Simulation summary

single Cs atom on freestanding pristine monolayer PtSe2 in the 1T phase, at its final position after adsorption by r2SCAN+rVV10 (remark: the spin state depends on the k-mesh) -> Hirshfeld moment of Cs 0.04 μB, net spin moment 1 μB